First-principles data

formula & space group & system & method & remark & largest spin moment on one atom [μB] \\
\hline
Eu2H3Br(11-20) surface & P-3m1 & thickness t = 5.9 Å & DFT-r2SCAN & - & 6.588 \\
CoFeLa2O6 & R-3 & Sn substituting for Co, substituted fraction x = 1/4 & r2SCAN+rVV10 & - & 3.868 \\
Zr2MnIn2S6 & C2/m & - & SCAN+rVV10 & not the ground state & 4.377 \\
strontium hafnate & Cmcm & Ir substituting for Sr (4-fold site), substituted fraction x = 1/8 & DFT-PBEsol & doubtful: two programs disagree under PBEsol & 1.889 \\
NpCl3 & P63/m & - & DFT-PBEsol & - & 3.699 \\
CoC6N6H8O2 & C2/m & - & rVV10 & - & 2.575 \\
FeCs4O3 & P-1 & - & MS-PBEl & - & 3.392 \\
NiPd5(110) surface & P4/mmm & thickness t = 3.8 Å & BEEF-vdW & - & 0.962 \\
SrLa2RuO6 & R-3 & - & r2SCAN+rVV10 & - & 1.339 \\
tetragonal double perovskite barium holmium tantalate & - & - & OFR2 & - & 3.837 \\
In4MnMgSe5S3 & P1 & - & DFT-HSE06 & - & 4.463 \\
CrAs2 & Cmc21 & (110) surface, 8.8 Å film & DFT-PBEsol & doubtful & 2.479 \\
VFrTe2(001) surface & C2/c & thickness t = 11.3 Å & DFT-HSE06 & - & 2.263 \\
IrFr3F6 & Fm-3m & neutral F vacancy, periodic cell with 30 atoms & DFT-PBEsol & doubtful: differences from other cells or methods may come from unequal k-meshes, smearings or other settings & 0.453 \\
HfCrFeAl & F-43m & (110) surface, 4.3 Å film & DFT-PBEsol & - & 2.513 \\
MnFe3Sn2F12 & C2 & - & DFT-HSE06 & - & 4.426 \\